Simulation summary

Task: estimate the r2SCAN+rVV10 result for tetragonal Na3W10Si16 [#139].
Answer: density 8.84 g/cm³, energy above competing phases 73 meV/atom, cohesive energy 5.87 eV/atom and states at Fermi level 0.23 per eV per atom

Q: What does r²SCAN give for NaFe12Sb6 [P-31m]?
A: The density is 7.25 g/cm³, the energy above competing phases is 52 meV/atom, the cohesive energy is 3.80 eV/atom and the states at Fermi level is 0.57 per eV per atom.

Q: What does r²SCAN give for D019 Fe3Sn?
A: The density is 8.39 g/cm³, the energy above competing phases is 68 meV/atom, the cohesive energy is 4.23 eV/atom and the states at Fermi level is 0.55 per eV per atom.

Task: estimate the r²SCAN result for monoclinic Na2ZnTiO4 [#7].
Answer: density 3.38 g/cm³, energy above competing phases 15 meV/atom and cohesive energy 4.85 eV/atom

Q: What does r2SCAN+rVV10 give for Ag2MgSiTe4 [I-4]?
A: The density is 5.26 g/cm³, the energy above competing phases is 18 meV/atom and the cohesive energy is 3.18 eV/atom.

Q: What does r²SCAN give for orthorhombic PdO2 [#58]?
A: The density is 7.33 g/cm³, the energy above competing phases is -19 meV/atom and the cohesive energy is 3.71 eV/atom.
In experiments on PdO2 (rutile, P42/mnm), the density is 7.44 g/cm³ (powder, pycnometric).

Q: What does r²SCAN give for Ti9S10 [Cm]?
A: The density is 4.18 g/cm³, the energy above competing phases is 61 meV/atom, the cohesive energy is 5.35 eV/atom and the states at Fermi level is 0.33 per eV per atom.

Q: What does r²SCAN give for orthorhombic NdCoGa [#62]?
A: The density is 7.77 g/cm³, the energy above competing phases is 75 meV/atom and the states at Fermi level is 0.53 per eV per atom.

Q: What does r2SCAN+rVV10 give for trigonal NaIn7Sb7 [#156]?
A: The density is 5.47 g/cm³, the energy above competing phases is 12 meV/atom, the cohesive energy is 2.84 eV/atom and the states at Fermi level is 0.02 per eV per atom.

Q: What does r²SCAN give for triclinic Y7TcSi8O28 [#1]?
A: The density is 4.13 g/cm³, the energy above competing phases is 54 meV/atom and the cohesive energy is 6.76 eV/atom.

Task: estimate the r2SCAN+rVV10 result for hexagonal TlRhTe2 [#194] (ISPIN = 1).
Answer: density 8.87 g/cm³, cohesive energy 3.66 eV/atom and states at Fermi level 0.482 per eV per atom

Task: estimate the r²SCAN result for cubic SrZn3Ti4O12 [#204].
Answer: density 5.32 g/cm³, energy above competing phases 50 meV/atom and cohesive energy 5.76 eV/atom